{"compound": "rutile (titanium dioxide)", "system": "Au interstitial defect", "method": "hybrid DFT (HSE06)", "remark": "a lower state may be missing; spin-orbit coupling matters here, and is left out; less sure for a partly filled d or f shell; the host's gap is unsure; this method missed its lab check", "transition level above valence band (+3/+1) [eV]": 2.01, "transition level below conduction band (+3/+1) [eV]": 1.40}
{"compound": "tetragonal Ru2Si2Y", "space_group": "I4/mmm, no. 139", "system": "single-crystalline, (100) top surface, in-plane current with I ⟂ [010], specularity parameter p = 0 at all surfaces", "method": "r2SCAN + a Boltzmann size-effect model", "remark": "not checked against measurements; its bulk resistivity comes from a calculation that missed its lab check", "square-wire resistivity at 295 K (5 nm wide) [μΩ cm]": 28.5, "square-wire resistivity at 295 K (10 nm wide) [μΩ cm]": 19.3, "square-wire resistivity at 295 K (20 nm wide) [μΩ cm]": 14.9}
{"compound": "Te-doped Ge (Fd-3m, 8.1×10²⁰ cm⁻³, 1.85 at.% substitutional Te)", "system": "regularly spaced neutral dopants, constrained to the pristine r2SCAN cell, no SO coupling, CBM assigned to the L point", "method": "HSE06 on r2SCAN geometries", "remark": "this method missed its lab check; the band edge that is followed isn't the host's outermost in this method", "theoretical change in the band gap (undoped host with as many electrons in jellium) [eV]": -0.067}
{"compound": "gas-phase reaction [Al(iBu)3]2 → 2 Al(iBu)3", "method": "ωB97M(2)//PBE0-D3(BJ)", "dissociation enthalpy at 298 K [kJ/mol]": 62.8}
{"compound": "methylated amorphous SiO2 with 2.8 Si-CH3/nm² and 1.4 OH/nm² (model of SiOCH)", "system": "reaction PhCOOH → C7H5O2* + H* (by O-H scission, opening one of the surface's Si-O bonds; PhCOOH = benzoic acid), 1.45 nm² supercell, gas pressure 10 Pa", "method": "transition-state theory on ωB97M-V//r2SCAN+rVV10", "remark": "r2SCAN+rVV10 missed its lab check on sticking probabilities; one patch of a glass that a learned potential made; the product can fall back, so it assumes a further step that takes 1 s; the slab may have a lower form; with estimated vibrations", "log10 of the net rate per site in s⁻¹, ignoring competing reactions (150 °C)": -14.8, "log10 of the net rate per site in s⁻¹, ignoring competing reactions (250 °C)": -14.8, "log10 of the net rate per site in s⁻¹, ignoring competing reactions (350 °C)": -14.7, "log10 of the net rate per site in s⁻¹, ignoring competing reactions (450 °C)": -14.7}
{"compound": "Rh(acac)2 adsorbed on Rh(111)", "system": "acac: acetylacetonate", "method": "r2SCAN+rVV10//rev-vdW-DF2", "remark": "the same calculation in rev-vdW-DF2 missed its lab check; the slab's lower magnetic state isn't used", "formation energy (against Rh(s), CH4(g), H2O(g) and H2(g)) [eV]": 9.40}
{"compound": "initially bare Cu(111), after adding 9.1 Cl per nm²", "system": "one impact of a neutral 50 eV Ar atom, incident along the normal, aimed at a point 0.1 Å from the middle of the widest gap between the top atoms, on a line that passes 0.09 Å from Cu 0.5 Å below the top and 1.39 Å from Cu 2.5 Å below the top, slab at 0 K", "method": "r2SCAN molecular dynamics", "remark": "the pseudopotentials make the closest collision's repulsion too high; collision chains can meet their periodic images in this cell; one trajectory, not a mean", "kinetic energy of the atoms that stay (at the run's end, after 167 fs) [eV]": 14.41, "gain in potential energy (at the run's end, after 167 fs) [eV]": 19.46, "energy carried off by the damping that stands for the surrounding solid (at the run's end, after 167 fs) [eV]": 11.53}
{"compound": "chain-breaking step C6* → CCCC* + C2* on the Si-terminated NiSi2(111) slab", "system": "chain-C6: a chain of bare carbon atoms", "method": "rev-vdW-DF2", "remark": "not checked against measurements; the surface itself rearranges", "reaction energy (each species adsorbed separately) [eV]": 1.18}
{"compound": "oxygen vacancy near the a-HfO2/a-Al2O3 interface", "system": "3.1 Å deep in the a-Al2O3 layer measured from interface 2, bonded to 3 Al", "method": "hybrid DFT (HSE06)", "remark": "one site in one model; this method missed its lab check", "isotropic Al-27 hyperfine coupling of the atom with the most spin (charge state +1) [MHz]": 525.4}
{"compound": "zinc blende Si0.5Ge0.5", "space_group": "F-43m, no. 216", "system": "C interstitial defect, an ordered alloy, charge +1, spin 1/2, about C2v symmetry, nucleus: Si with 1 C at 1.84 Å and 3 Ge at 2.38 to 2.52 Å, 1.84 Å from the atom with the most spin, mean of 2 alike", "method": "hybrid DFT (HSE06)", "remark": "sensitive to the k-mesh", "net spin on the atom (in its Voronoi cell) [electrons]": 0.009, "net s spin on the atom (in its PAW sphere) [electrons]": -0.004, "net p spin on the atom (in its PAW sphere) [electrons]": -0.012, "net d spin on the atom (in its PAW sphere) [electrons]": 0.012}
{"compound": "tetragonal Al5Ni2Zr", "space_group": "I4/mmm, no. 139", "method": "r2SCAN + spin-orbit coupling + Boltzmann transport", "remark": "the same calculation in r2SCAN missed its lab check", "phonon-limited resistivity at 373 K (along a) [μΩ cm]": 14.4, "phonon-limited resistivity at 373 K (along c) [μΩ cm]": 33.3, "phonon-limited resistivity at 373 K (averaged over directions) [μΩ cm]": 17.8}
{"compound": "gaseous LaCl3(OH2)⁺", "system": "doublet, cation of: aquatrichlorolanthanum", "method": "ωB97X-D3(BJ)", "Hirshfeld charge on the La atom [e]": 1.03, "least positive Hirshfeld charge on one Cl atom [e]": -0.24, "most positive Hirshfeld charge on one Cl atom [e]": -0.04, "Hirshfeld charge on the aqua ligand [e]": 0.28, "Hirshfeld spin population on the La atom": 0.01, "lowest Hirshfeld spin population on one Cl atom": 0.00}
{"compound": "cubic silicon (Si)", "space_group": "Fd-3m, no. 227", "system": "S on an interstitial site at the 90° Lomer dislocation, Burgers vector 1/2⟨110⟩, line along ⟨110⟩, glide plane (001), core structure: 5/7 ring, one defect per 15.4 Å of line", "method": "DFT (r2SCAN)", "remark": "the crystal between the cell's cores is strongly sheared", "distance from S to its nearest atom (in the bulk, charge 0) [Å]": 2.1, "Löwdin charge of S (in the bulk, charge 0) [e]": -0.22, "relaxation volume (in the bulk, charge 0) [Å³]": 18.8}
{"compound": "aqueous equilibrium [TiO(H2O)5]²⁺ + NO3⁻ + H⁺ ⇌ [Ti(NO3)(OH)(H2O)4]²⁺ + H2O", "system": "ligand, in any protonation state: nitrate", "method": "ωB97M-V/SMD//B3LYP-D4 with 12 explicit outer waters plus a DLPNO-CCSD(T) correction found without them", "remark": "not checked against measurements, and ωB97M-V/SMD's mean absolute error on binding constants is 1.8 log units", "log10 of the equilibrium constant at 25 °C": -11.3}
{"compound": "gaseous SnMe", "system": "name: methyltin", "method": "ωB97M-V//ωB97X-D3(BJ)", "change in the cation's energy on relaxing from the neutral's geometry [eV]": -0.03, "change in the anion's energy on relaxing from the neutral's geometry [eV]": -0.04}
{"compound": "gaseous Sn(CH2tBu)Cl3⁻", "system": "doublet, anion of: trichloro(neopentyl)tin", "method": "ωB97X-D3(BJ)", "Hirshfeld charge on the Sn atom [e]": 0.33, "Hirshfeld charge on the neopentyl ligand [e]": -0.22, "least positive Hirshfeld charge on one Cl atom [e]": -0.39, "most positive Hirshfeld charge on one Cl atom [e]": -0.32, "Hirshfeld spin population on the Sn atom": 0.49, "Hirshfeld spin population on the neopentyl ligand": 0.12}
{"compound": "amorphous oxide with a metal composition of In:Ga:Zn = 1:1:4", "system": "Zn atom (bonded to 4 O at 1.96 to 2.03 Å), defect-free quenched configuration #3", "method": "DFT (r2SCAN)", "remark": "such values missed their lab check; a learned potential made the glass", "quadrupole coupling C_Q of ⁶⁷Zn [MHz]": 17.8, "field-gradient asymmetry η": 0.67}
{"compound": "D019 WIr3", "space_group": "P63/mmc", "system": "r2SCAN structure", "method": "r2SCAN + spin-orbit coupling", "product ρλ of resistivity and mean free path (constant mean free path, along a) [×10⁻¹⁶ Ω m²]": 12.4, "product ρλ of resistivity and mean free path (constant mean free path, along c) [×10⁻¹⁶ Ω m²]": 9.88, "product ρλ of resistivity and mean free path (constant mean free path, from the conductivity's mean over directions) [×10⁻¹⁶ Ω m²]": 11.4}
{"compound": "GaAl7N8", "space_group": "Cm", "system": "Sb on Ga's site, an ordered alloy", "method": "r2SCAN with HSE06 band edges", "highest stable charge [e]": 2}
{"compound": "gas-phase ion-pair formation e⁻ + OEt → HCHO⁺ + CH3⁻ + e⁻", "system": "parent molecule: ethoxyl radical", "method": "ωB97M-V//ωB97X-D3(BJ)", "remark": "not checked against measurements; a structure keeps a stray imaginary mode", "thermochemical threshold energy at 0 K [eV]": 11.30}
{"compound": "substitutional N at the O site in low-density amorphous InGaZnO4 (ρ = 5.53 g/cm³)", "system": "at an O site originally bonded to Ga at 1.88 Å, Zn at 1.99 Å, Ga at 2.02 Å, In at 2.31 Å", "method": "DFT (r2SCAN)", "remark": "a learned potential made the glass; not checked against measurements, and a related check on crystals missed; a single hole may be bound too weakly; one site in one model", "effective correlation energy U [eV]": -0.58}
{"compound": "beta-Si3N4", "space_group": "P63/m", "system": "vacancy of Si, charge 0, spin 1, about Cs symmetry, nucleus: Si with 4 N at 1.73 to 1.74 Å, 4.38 Å from the atom with the most spin, mean of 2 alike", "method": "DD-PBE0 on HSE06 geometries", "remark": "the isotropic part lacks core polarization", "isotropic ²⁹Si hyperfine coupling a [MHz]": -2.16, "axial ²⁹Si hyperfine coupling b (A∥ = a + 2b) [MHz]": -0.39}
{"compound": "isolated neutral Cs–Pb atom pair", "system": "state: lowest found, energy reference: free atoms", "method": "scalar-relativistic Hartree-Fock", "remark": "not checked against measurements; lacks spin-orbit coupling, which matters here", "interaction energy (1.2 Å apart) [eV]": 177.3, "interaction energy (1.3 Å apart) [eV]": 121.8, "interaction energy (1.4 Å apart) [eV]": 85.34, "interaction energy (1.5 Å apart) [eV]": 60.71, "interaction energy (1.6 Å apart) [eV]": 43.66, "interaction energy (1.8 Å apart) [eV]": 23.09}
{"compound": "reaction Co(CH2CHCH2)(CO)3* + H* → Co(CO)3* + CH3CHCH2* on the Co/Si-terminated CoSi(100) surface", "method": "rev-vdW-DF2", "remark": "this method missed its lab check; the saddle is only one stage's, and another may be higher; DFT didn't follow the whole path", "activation barrier from the separately adsorbed reactants [eV]": 0.81}